Simulation summary

AlS3O9Cl3 (P-3), element: S, hole: whole
functional: r2SCAN, with a whole hole
energy of the first inflection in the sulfur K-edge XANES in the full core-hole (FCH) approximation: 2477.5 eV
position of the first S K-edge XANES peak (full core hole): 2478.0 eV
full-core-hole (FCH) S 1s photoabsorption cross section at the lowest-energy peak: 0.293 Mb
S K-edge XAS energy at maximum intensity, E_max (FCH): 2480.9 eV